DFT results

1. AlSbSe (#8): r²SCAN+rVV10 volume 29.6 Å3/atom
2. SnFeSi<sub>2</sub> (#63): DFT-r2SCAN volume 14.8 Å3/atom
3. Al<sub>3</sub>Ni<sub>4</sub> (#139): DFT-PBEsol volume 11.9 Å3/atom
4. UAl<sub>2</sub> (uranium dialuminide) (#227): CHGNet 0.3.0 (machine-learned potential) volume 19.1 Å3/atom
5. MoCl<sub>4</sub> (molybdenum tetrachloride) (#12): r²SCAN+rVV10 volume 22.7 Å3/atom
6. Ag<sub>2</sub>Pt<sub>5</sub>Zr (#139): DFT-r2SCAN volume 16.3 Å3/atom
7. Pb<sub>3</sub>SiSe (#74): DFT-r2SCAN volume 30.7 Å3/atom
8. MgIrSn2 (Cmcm), +1.5% uniaxial strain along [001]: DFT-r2SCAN volume 20.5 Å3/atom
9. GaFe<sub>6</sub>Ge (#187), -3% biaxial strain in the (0001) plane: WC volume 11.1 Å3/atom
10. TiHfP (#189): DFT-PBEsol volume 15.6 Å3/atom
11. Rh<sub>3</sub>Co<sub>3</sub>Ti<sub>2</sub> (#166): DFT-r2SCAN volume 12.7 Å3/atom
12. Hf6Co4Cu5Au (Amm2): PET-MAD-S 1.6 (machine-learned potential) volume 15.4 Å3/atom
13. Ni3Sn-type InTi<sub>3</sub>, +1% biaxial strain in the (0001) plane: MS2 volume 18.0 Å3/atom
14. Al<sub>8</sub>Pt<sub>6</sub>Si (#148): PET-MAD-S 1.6 (machine-learned potential) volume 15.9 Å3/atom
15. Mo3RuCN (Imm2): MACE-MPA-0 (machine-learned potential) volume 12.0 Å3/atom
16. Al<sub>5</sub>Cu<sub>3</sub>PtIr (#99): BEEF-vdW volume 13.9 Å3/atom